Al_Mo substitutional defect at the (114) symmetric [11̄0]-tilt grain boundary in C11b MoSi₂, X_Mo substitutional at the GB, distance to GB plane 2.6 Å, one X atom per 0.81 nm² | r²SCAN (remark: not checked against measurements) | segregation energy from a substitutional site in bulk MoSi2 (negative if bound): -1.22 eV
Si substituting for Mo at the coincidence interface of tetragonal MoSi₂(110) with Ti-terminated TiN(111), 1 antisite/0.71 nm², 4:9 surface-cell match, twist angle 0.1°, strain in TiN of 0.9% and 0.6% | r²SCAN (remark: not checked against measurements; an idealized interface, with no sites tried inside the TiN) | segregation energy from a substitutional site in bulk MoSi2 (negative if bound) (most stable site): -4.19 eV